DFT results

At the HSE06 hybrid DFT level, SnSiGeN4 (Pm) (remark: doubtful: it includes the strain energy of another functional's geometry) shows a mixing enthalpy with respect to Pm SnGe2N4 and Pm SnSi2N4 of -23.26 meV/atom.